Calculated properties

With DD-PBE0 on HSE06 geometries, we obtain for Y_Ge in argutite (germanium(IV) oxide) (charge 0, spin 1/2, about Cs symmetry, nucleus: Ge with 6 O at 1.79 to 1.93 Å, 1.93 Å from the atom with the most spin) a ⁷³Ge quadrupolar coupling constant of 29.6 MHz and a net unpaired spin inside the atomic Voronoi polyhedron of -0.008 electrons.

With DD-PBE0 on HSE06 geometries, we obtain for the C_O-Ge_Ga associate in β-gallium sesquioxide (charge 0, spin 1/2, on the Ga site with 4 O at a mean 1.84 Å and the O site with 3 Ga at a mean 1.87 Å, about C1 symmetry, nucleus: Ge with 3 O at 1.79 to 1.81 Å and 1 C at 1.83 Å, part of the defect, 1.83 Å from the atom with the most spin) a ⁷³Ge quadrupolar coupling constant of 65.5 MHz and a net unpaired spin inside the atomic Voronoi polyhedron of 0.021 electrons.

With hybrid DFT (HSE06), we obtain for Ge on Y's site next to interstitial O in cubic Y2O3 (space group Ia-3) (charge +2, spin 1/2, on the Y site with 6 O at a mean 2.28 Å, about C1 symmetry, nucleus: Ge with 5 O at 1.80 to 1.97 Å, part of the defect, 3.09 Å from the atom with the most spin) a ⁷³Ge quadrupolar coupling constant of -31.2 MHz, a quadrupolar asymmetry parameter ηQ of 0.56, a net unpaired spin inside the atomic Voronoi polyhedron of -0.003 electrons, a p contribution to the site's PAW-sphere spin magnetisation of -0.001 electrons and a d-orbital spin population in the atom's PAW sphere of -0.001 electrons.

With DD-PBE0 on HSE06 geometries, we obtain for the Ge_Al-N_i associate in wurtzite aluminium nitride (space group P63mc) (charge +1, spin 1/2, about Cs symmetry, nucleus: Ge with 4 N at 1.83 to 1.86 Å, part of the defect, 1.83 Å from the atom with the most spin) a ⁷³Ge quadrupolar coupling constant of -20.2 MHz and a net unpaired spin inside the atomic Voronoi polyhedron of -0.004 electrons.

With DD-PBE0 on HSE06 geometries, we obtain for the Ge_Al-Ge_Al associate in alpha-aluminum(III) oxide (space group R-3c) (charge +1, spin 1/2, about C3 symmetry, nucleus: Ge with 3 O at 1.89 Å, part of the defect and with the most spin) (remark: this charge is never the stable one) a ⁷³Ge quadrupolar coupling constant of -21.2 MHz and a net unpaired spin inside the atomic Voronoi polyhedron of 0.411 electrons.